| crystal | symmetry | observed | method | remark | net spin moment [μB per atom] |
|---|---|---|---|---|---|
| NaLi2Ti8Ga7Al2 | Cmcm | - | r²SCAN+rVV10 | - | 0.0 |
| CsBa3CN5F4 | #67 | - | r²SCAN+rVV10 | - | 0.0 |
| spinel cobalt manganite | - | CoMn2O4 (spinel): saturation moment per atom 0.014 μB (4 K) | r²SCAN+U | the magnetic order is undecided | 0.0 |
| Sc2BeSe4 | #227 | - | r2SCAN | - | 0.0 |